DFT results

r2SCAN+rVV10 run on bare Rh(111), tetrakis(dimethylamido)hafnium adsorbed on a full inhibitor layer of (dimethylamino)trimethylsilane (bound by SiMe3(NMe2) → SiC5H14N* + ½ H2; 2.0 per nm²), 0.99 nm² cell (remark: r2SCAN+rVV10's magnetism here may be an artefact) finished: shortest distance from the molecule's H to the surface's Rh = 2.97 Å, Δz of the precursor's Hf from the undisturbed layer's top heavy atom, positive above it = 1.5 Å, total Bader charge of the adsorbed molecule = -0.02 e